Computed values

LAK on r²SCAN geometries gives an O atom (bonded to 3 In and 1 Zn at 1.94 to 2.34 Å) in amorphous form of InGaZnO4 (pristine, quenched model 7) (remark: such values missed their lab check; a learned potential made the glass; the sign means little, as η is near 1) a ¹⁷O quadrupolar coupling constant C_Q of -2.34 MHz.